Simulation summary

Formula  Symmetry  System  Method  Result
In0.933Bi0.067N  P63mc  disordered solid solution  hybrid DFT (HSE06)  calculated E_gap with SO coupling 0.66 eV
Ca0.108Mg0.892O  Fm-3m  disordered solid solution  hybrid DFT (HSE06)  calculated E_gap with SO coupling 6.25 eV; calculated E_g bowing factor 2.72 eV
ZnTi0.75Ge0.25O3  R-3  disordered solid solution  hybrid DFT (HSE06)  calculated E_gap with SO coupling 4.77 eV
WS1.727Te0.273  R3m  random alloy  hybrid DFT (HSE06)  calculated E_gap with SO coupling 1.50 eV; calculated lowest direct bandgap 2.11 eV; calculated E_g bowing factor -0.43 eV